Computed values

formula & symmetry & method & bulk modulus K [GPa] \\
\hline
Cd3ZnSTe2Se & Pm & BEEF-vdW & 38 \\